Calculated properties

Ba2AgNiSb2 (P-6m2, no. 187) was studied in GAM, where its volume equals 32.4 A^3/atom.